- methylated a-SiO2 slab modeling SiOCH, bearing 2.8 Si-CH3 groups and 1.4 OH groups per nm², reaction O-H* + Ru(tmm)(CO)3 → O-Ru(CO)3(tmm·H)* (Ru(tmm)(CO)3 = tricarbonyl(trimethylenemethane)ruthenium) at a full inhibitor layer of benzoic acid (bound by PhCOOH + OH* → C7H5O2* + H2O; 0.7 per nm²), simulation cell cross-section 1.45 nm²: r2SCAN+rVV10 (remark: not checked against measurements; one patch of a glass that a learned potential made; the slab may have a lower form) E_TS relative to the separated reactants 1.27 eV, E_TS − E_IS, with the adsorbed state as initial state (IS) 1.87 eV, E_TS(inhibited) − E_TS(uninhibited), each at its best site 0.82 eV, E(adsorbed products) − E(separated reactants) 0.39 eV
- amorphous Al2O3 surface bearing 7.2 OH groups per nm², reaction Mo(CO)6 → Mo(CO)5* + CO at a full inhibitor layer of methanesulfonic acid (bound by MeSO3H + OH* → CH3SO3* + H2O; 3.6 per nm²), less one molecule per cell,, simulation cell cross-section 1.11 nm²: r2SCAN+rVV10 (remark: not checked against measurements; from a constrained structure, not a true saddle; one patch of a glass that a learned potential made; the slab has a lower form) E_TS relative to the separated reactants 1.11 eV, E_TS − E_IS, with the adsorbed state as initial state (IS) 1.86 eV
- hydrogenated amorphous silicon nitride (SiN:H) with 20% H (modelled as Si44N62H26), reaction Si-N + H2 → Si-H + H-N of one molecule with one Si-N bond, at one 1.71 Å bond picked as typical, with the attacked Si bonded to 4 N, and the leaving N to 3 Si at angles of 111° and 131° to the bond: rev-vdW-DF2 on r2SCAN+rVV10 geometries (remark: barely checked against measurements; the glass is a bond-switching model; other bonds change too; probably about 0.2 eV too low, to judge by coupled cluster on molecules; the highest of 2 saddles; the attacked bond doesn't fully break) energy of the activated complex relative to the free gas and the bare glass 2.41 eV, reaction barrier measured from the molecule's most stable state beside the bond 1.97 eV
- amorphous Si3N4 with 4.3×10¹⁴ cm⁻² NH2 and 4.3×10¹⁴ cm⁻² NH, reaction N-H* + HfCl4 → N-HfCl3* + HCl at a full inhibitor layer of benzenethiol (bound by PhSH + NH2* → C6H5S* + NH3; 3.4 per nm²), simulation cell cross-section 1.16 nm²: rev-vdW-DF2//r2SCAN+rVV10 (remark: not checked against measurements; its edge-sharing tetrahedra may be unusually reactive; one patch of a glass that a learned potential made; the slab has a lower form) E_TS relative to the separated reactants 1.37 eV, E_TS − E_IS, with the adsorbed state as initial state (IS) 1.77 eV, E_TS(inhibited) − E_TS(uninhibited), each at its best site 2.44 eV, E(adsorbed products) − E(separated reactants) 1.36 eV, ΔE_r for non-interacting reactants going to non-interacting products 1.58 eV
- bare Pt(111) slab, reaction [C2H5O]* + Ru(tmm)(CO)3 → [C2H5O]Ru(tmm)(CO)2* + CO (Ru(tmm)(CO)3 = tricarbonyl(trimethylenemethane)ruthenium) at a full inhibitor layer of ethanol (bound by EtOH → C2H5O* + ½ H2; 4.2 per nm²), simulation cell cross-section 1.67 nm²: rev-vdW-DF2//r2SCAN+rVV10 (remark: not checked against measurements; an unconfirmed saddle; the reference layer relaxed to a lower form) E_TS relative to the separated reactants 1.29 eV, E_TS − E_IS, with the adsorbed state as initial state (IS) 1.67 eV
- hydroxylated rutile SnO2(110) with 4.7 terminal OH and 4.7 bridging OH per nm², reaction O-H* + HfCl4 → O-HfCl3* + HCl (first ligand exchange), periodic surface cell, 1.29 nm²: RPBE//r2SCAN+rVV10 (remark: r2SCAN+rVV10 missed its lab check on barriers; a higher saddle may lie on the way; sensitive to the slab's thickness) E_TS relative to separated reactants 0.46 eV, reverse barrier from the adsorbed products 0.12 eV
- clean (10-10)-oriented Al0.25Ga0.75N surface, reaction NH3(g) → NH2* + H* (dissociative adsorption; NH2 goes to the Ga atom and H to the N atom) at two bonded surface atoms (bare Ga and bare N), periodic surface cell, 1.29 nm²: RPBE//r2SCAN+rVV10 (remark: r2SCAN+rVV10 missed its lab check on barriers; one random arrangement of the alloy) E_TS relative to separated reactants -0.26 eV, reverse activation barrier E_a(rev) 1.28 eV
- hydrogenated amorphous silicon carbonitride (a-SiCN:H, 21 at.% H, Si46N32C26H28 cell), reaction Si-H + H2O → Si-OH + H2 of one molecule with one Si-H bond, min. found across such bonds: PBE0-D3(BJ) on r2SCAN+rVV10 geometries (remark: barely checked against measurements; the glass is a bond-switching model; this glass's gap and easiest reactions may be those of defects; probably about 0.2 eV too low, to judge by coupled cluster on molecules) energy of the activated complex relative to the free gas and the bare glass 0.87 eV
- amorphous WO3 surface bearing 4.1 OH groups per square nanometer, a model of the native oxide on W metal, reaction Ru(PhEt)(Et-chd) → C16H21Ru* + H* (by C-H scission; Ru(PhEt)(Et-chd) = (1-ethyl-1,4-cyclohexadiene)(ethylbenzene)ruthenium), simulation cell cross-section 1.46 nm²: HSE06-D3(BJ)//r2SCAN+rVV10 (remark: r2SCAN+rVV10 missed its lab check on barriers; a lower path may exist; its electronic state is in doubt; one patch of a glass that a learned potential made; the path was followed in a higher electronic state) E_TS relative to the separated reactants 0.17 eV
- clean (001) surface of C54-TiSi2, reaction [C2H5O]* + MoO2Cl2 → Cl* + [C2H5O]MoO2Cl at a full inhibitor layer of ethanol (bound by EtOH → C2H5O* + H*; 5.1 per nm²), simulation cell cross-section 1.57 nm²: r2SCAN+rVV10 (remark: not checked against measurements; from a constrained structure, not a true saddle; the slab has a lower form; the top may be a constrained point on the way into the layer) E_TS relative to the separated reactants -0.33 eV, E_TS − E_IS, with the adsorbed state as initial state (IS) 0.23 eV
- bare W(110), reaction Si(nPr)(OMe)3 → C6H15O3Si* + H* (by C-H scission; Si(nPr)(OMe)3 = trimethoxy(propyl)silane), 1.13 nm² cell: optB88-vdW//r2SCAN+rVV10 (remark: r2SCAN+rVV10 missed its lab check on barriers) E_TS relative to the separated reactants -1.44 eV
- bare Ru(0001) slab, reaction HfI4 → HfI3* + I* at a full inhibitor layer of acetic acid (bound by AcOH → C2H3O2* + ½ H2; 7.6 per nm²), simulation cell cross-section 1.57 nm²: r2SCAN+rVV10 (remark: not checked against measurements; from a constrained structure, not a true saddle; the inhibitors move aside, over an unknown barrier; the top may be a constrained point on the way into the layer) E_TS relative to the separated reactants 0.48 eV, E_TS(inhibited) − E_TS(uninhibited), each at its best site 6.06 eV
- hydrogenated amorphous silicon carbonitride (a-SiCN:H, 39 at.% H, Si36N22C28H54 cell), reaction Si-C + HCl → Si-Cl + H-C of one molecule with one Si-C bond, one site picked for a low-lying TS, d(Si–C) = 1.92 Å, attacked Si bound to 2 N + 2 C, leaving C to 1 H + 3 Si, ∠Si–C–X = 93°, 102°, 146°: rev-vdW-DF2 on r2SCAN+rVV10 geometries (remark: barely checked against measurements; the glass is a bond-switching model; probably about 0.2 eV too low, to judge by coupled cluster on molecules; the highest of 2 saddles) energy of the activated complex relative to the free gas and the bare glass -0.06 eV, reaction barrier measured from the molecule's most stable state beside the bond 0.29 eV
- amorphous-phase Si2N2O, reaction Si-O + NH3 → Si-NH2 + H-O of one molecule with one Si-O bond, at one Si–O–Si linkage of 120°, 1.63 Å breaking bond selected for a low-energy saddle point, target Si bonded to 3 O and 1 N, leaving O to 2 Si: r2SCAN+rVV10 (remark: barely checked against measurements; a learned potential made the glass; probably about 0.2 eV too low, to judge by coupled cluster on molecules; the attacked bond doesn't fully break) energy of the activated complex relative to the free gas and the bare glass 0.25 eV, reaction barrier measured from the molecule's most stable state beside the bond 1.28 eV
- Cl/Si0.5Ge0.5(100)-(2×1) (two Cl per dimer, one on each atom), reaction Cl* + Ge2H6 → H* + GeH2(GeH3)Cl, simulation cell cross-section 1.22 nm²: HSE06-D3(BJ)//r2SCAN+rVV10 (remark: r2SCAN+rVV10 missed its lab check on barriers; a lower path may exist; one random arrangement of the alloy) E_TS relative to the separated reactants 1.04 eV
- wurtzite CoO(0001) with 5.7 bridging OH per nm² (a model of cobalt's native oxide), reaction Hacac → acac* + H* (by O-H scission; Hacac = acetylacetone (enol)), 1.40 nm² cell: HSE06-D3(BJ)//r2SCAN+rVV10 (remark: r2SCAN+rVV10 missed its lab check on barriers; a higher saddle may lie on the way; the saddle may be that of another motion) E_TS relative to the separated reactants -1.42 eV, highest energy barrier from a minimum lying on the path itself 0.03 eV
- bare Mo(110), reaction MoO2Cl2 → MoO2Cl* + Cl* at a full inhibitor layer of butylamine (bound by BuNH2 → C4H10N* + ½ H2; 5.9 per nm²), less one molecule per cell,, 1.54 nm² cell: optB88-vdW//r2SCAN+rVV10 (remark: not checked against measurements; from a constrained structure, not a true saddle; the inhibitors move aside, over an unknown barrier; the top may be a constrained point on the way into the layer) E_TS relative to the separated reactants 0.30 eV
- bare Cu(111) slab, reaction Hf(NMe2)4 → C8H23HfN4* + H* (by C-H scission; Hf(NMe2)4 = tetrakis(dimethylamido)hafnium) at a full inhibitor layer of 2,2,6,6-tetramethyl-3,5-heptanedione (enol) (bound by Hthd → C11H19O2* + ½ H2; 1.3 per nm²), less one molecule per cell,, simulation cell cross-section 1.48 nm²: r2SCAN+rVV10 (remark: not checked against measurements) E_TS relative to the separated reactants -0.98 eV, E_TS − E_IS, with the adsorbed state as initial state (IS) 0.94 eV, E(adsorbed products) − E(separated reactants) -1.65 eV
- pristine TiN(100), reaction Ru(chd)(CO)3 → C9H7O3Ru* + H* (by C-H scission, on the surface's metal atoms; Ru(chd)(CO)3 = tricarbonyl(1,3-cyclohexadiene)ruthenium) at a full inhibitor layer of butylphosphonic acid (bound by BuPO3H2 → PC4H10O3* + ½ H2; 5.6 per nm²), simulation cell cross-section 1.78 nm²: optB88-vdW//r2SCAN+rVV10 (remark: not checked against measurements; a surface atom is drawn up, over an unknown barrier; from a constrained structure, not a true saddle; its electronic state is in doubt) E_TS relative to the separated reactants 9.24 eV, E_TS − E_IS, with the adsorbed state as initial state (IS) 9.73 eV, E_TS(inhibited) − E_TS(uninhibited), each at its best site 9.40 eV
- bare Co(0001), reaction Ru(EtCp)2 → Ru(EtCp)* + EtCp* (Ru(EtCp)2 = bis(ethylcyclopentadienyl)ruthenium) at a full inhibitor layer of butanal (bound by butanal → C4H7O* + ½ H2; 6.1 per nm²), less one molecule per cell,, 1.47 nm² cell: r2SCAN+rVV10 (remark: not checked against measurements; from a constrained structure, not a true saddle; the inhibitors move aside, over an unknown barrier; the reference layer relaxed to a lower form) E_TS relative to the separated reactants 7.18 eV, E_TS − E_IS, with the adsorbed state as initial state (IS) 7.62 eV, E_TS(inhibited) − E_TS(uninhibited), each at its best site 7.80 eV
- amorphous TiO2 surface bearing 4.1 OH groups per nm², reaction [C6H6N]* + MoCl5 → Cl* + [C6H6N]MoCl4 at a full inhibitor layer of aniline (bound by aniline + OH* → C6H6N* + H2O; 2.7 per nm²), simulation cell cross-section 1.46 nm²: r2SCAN+rVV10 (remark: not checked against measurements; from a constrained structure, not a true saddle; one patch of a glass that a learned potential made; the products lie above the transition state) E_TS relative to the separated reactants -1.33 eV
- amorphous HfO2 with 6.7 OH per nm², reaction [C5H7O2]* + Hf(NEtMe)4 → NEtMe* + [C5H7O2]Hf(NEtMe)3* (Hf(NEtMe)4 = tetrakis(ethylmethylamido)hafnium) at a full inhibitor layer of acetylacetone (enol) (bound by Hacac + OH* → C5H7O2* + H2O; 3.3 per nm²), less one molecule per cell,, 1.19 nm² cell: rev-vdW-DF2//r2SCAN+rVV10 (remark: not checked against measurements; from a constrained structure, not a true saddle; one patch of a glass that a learned potential made) E_TS relative to the separated reactants 1.64 eV
- Si22C22O33H66 supercell representing low-k OSG (SiCOH) with one terminal methyl per Si, reaction Si-O + HBr → Si-Br + H-O of one molecule with one Si-O bond, at one 1.64 Å bond picked for a low transition state, with the attacked Si bonded to O at 1.61, O at 1.64, O at 1.64 and C at 1.84 Å, and the leaving O to 2 Si at an angle of 127° to the bond: r2SCAN on r2SCAN+rVV10 geometries (remark: barely checked against measurements; the glass is a bond-switching model; probably about 0.2 eV too low, to judge by coupled cluster on molecules) energy of the activated complex relative to the free gas and the bare glass 1.17 eV, reaction barrier measured from the molecule's most stable state beside the bond 1.40 eV
- m-ZrO2(-111) hydroxylated with 4.5 bridging OH nm⁻², reaction [C4H10O3P]H* + Ru(EtCp)2 → [C4H10O3P]Ru(EtCp)* + EtCpH (Ru(EtCp)2 = bis(ethylcyclopentadienyl)ruthenium) at a full inhibitor layer of butylphosphonic acid (bound by BuPO3H2 + OH* → PC4H10O3* + H2O; 4.5 per nm²), simulation cell cross-section 1.33 nm²: r2SCAN+rVV10 (remark: not checked against measurements; the reference layer relaxed to a lower form) E_TS relative to the separated reactants 2.26 eV, E_TS − E_IS, with the adsorbed state as initial state (IS) 3.06 eV, E(adsorbed products) − E(separated reactants) 1.38 eV, ΔE_r for non-interacting reactants going to non-interacting products 2.38 eV